First-principles data

Within r2SCAN, Pt<sub>2</sub>Pd<sub>2</sub>Cd (Immm) (remark: without LO-TO splitting) is found to have a highest optical phonon frequency at Γ of 182 cm⁻¹.

Ag2VPO6 (C2/m) (+2% biaxial strain in the (010) plane) was studied in PBEsol (remark: without LO-TO splitting), where its highest optical phonon frequency at Γ equals 1024 cm⁻¹.